First-principles data

At the DFT-HSE06 level, Fe₂AlSi [P4/mmm, no. 123] shows a V/N of 10.6 Å3/atom. According to r2SCAN+D3(BJ), 1T-TiS₂ [P-3m1, no. 164] (+4.5% shear strain between [1-100] and [11-20]) has a computed VBM–CBM gap of 0.00 eV. When unstrained TiS2 (1T, P-3m1) is measured, the band gap is 0.17 eV. At the TASK level, C₁₀H₈I₂F₂N₂Pt [P-1, no. 2] (at 0.5 GPa) shows a computed direct gap Eg,dir of 2.460 eV. According to DFT-r2SCAN, EuNiSi3 [I4mm] (on the lattice of EuNiGe3) has a near-Fermi-level density of states (DOS, window half-width ≈ 0.2 eV) of 0.560 states/eV per atom, an electron spin polarization in an energy window around EF of 44.59 % and a highest spin magnetic moment among all atomic sites of 6.412 Bohr magnetons.